compound & case & method & remark & E(pre-reaction complex) − E(empty glass) − E(free molecule) [eV] \\
\hline
hydrogenated amorphous silicon carbonitride (SiCN:H) with 39% H (modelled as Si36N22C28H54) & reaction Si-N + H2 → Si-H + H-N of one molecule with one Si-N bond, at one 1.79 Å bond picked for a low transition state, with the attacked Si bonded to 1 N and 3 C, and the leaving N to 3 Si at angles of 106° and 115° to the bond & PBE0-D3(BJ) on r2SCAN+rVV10 geometries & not checked against measurements; the glass is a bond-switching model & -0.12 \\